{"formula": "low-density amorphous InGaZnO₄ (5.24 g/cm³)", "case": "O atom (bonded to 3 In and 1 Zn; to 2 In and 2 Zn without the defect; 2.54 Å from the defect) at an O vacancy holding one H (charge -1; as H on metal; the missing O was bonded to 2 In and 1 Zn; nearest metals In at 1.6 Å, In at 1.8 Å, Zn at 2.2 Å, Zn at 2.6 Å and In at 3.4 Å)", "xc": "r2SCAN", "remark": "such values missed their lab check; a learned potential made the glass; metals trap two of the electrons, and in HSE06 such forms are almost never as stable as charge +1", "¹⁷O C_Q [MHz]": 1.87, "η_Q": 0.58}